Simulation summary

Calculations on SrOsPH in P4/nmm, No. 129 with r2SCAN yield a phonon-limited resistivity at 300 K of 24.8 μΩ cm.
Calculations on Be₄PbAs₃ in P4/mmm, No. 123 with PBEsol yield a phonon-limited resistivity at 300 K of 67.4 μΩ cm.
Calculations on Pd₂CuZn in P4/mmm, No. 123 with r2SCAN yield a phonon-limited resistivity at 300 K of 3.4 μΩ cm.
With PBEsol, we obtain for Pd₃HgPbS₂ in R3̄m, No. 166 a phonon-limited resistivity at 300 K of 37.1 μΩ cm.
With r2SCAN, we obtain for LiPd₂Cu in P4/mmm, No. 123 a phonon-limited resistivity at 300 K of 3.9 μΩ cm.
With r2SCAN, we obtain for ZrRuSb in F-43m a phonon-limited resistivity at 300 K of 62.8 μΩ cm.
Calculations on CaZnSn in P6₃mc, No. 186 with PBEsol yield a phonon-limited resistivity at 300 K of 26.7 μΩ cm.
With PBEsol, we obtain for TiZnAl2 in P4/mmm a phonon-limited resistivity at 300 K of 6.7 μΩ cm.
With PBEsol, we obtain for Sr₂Ga₂I in P6₃/mmc, No. 194 a phonon-limited resistivity at 300 K of 95.2 μΩ cm.
Calculations on BaAl₃Si in I4mm, No. 107 with r2SCAN yield a phonon-limited resistivity at 300 K of 26.7 μΩ cm.
Calculations on LaNiPO in P4/nmm, No. 129 with r2SCAN yield a phonon-limited resistivity at 300 K of 59.0 μΩ cm.
Calculations on Ti₆IrSb in Pm3̄, No. 200 with r2SCAN yield a phonon-limited resistivity at 300 K of 161.3 μΩ cm.
With r2SCAN, we obtain for LiMgPdAl in F-43m a phonon-limited resistivity at 300 K of 5.5 μΩ cm.
Calculations on NaCa₂Rh₂H₉ in P3̄m1, No. 164 with r2SCAN yield a phonon-limited resistivity at 300 K of 35.6 μΩ cm.
Calculations on CaCo2Si2 in I4/mmm with r2SCAN yield a phonon-limited resistivity at 300 K of 11.6 μΩ cm.
With PBEsol, we obtain for MgRh₂Al in Fm3̄m, No. 225 a phonon-limited resistivity at 300 K of 2.9 μΩ cm.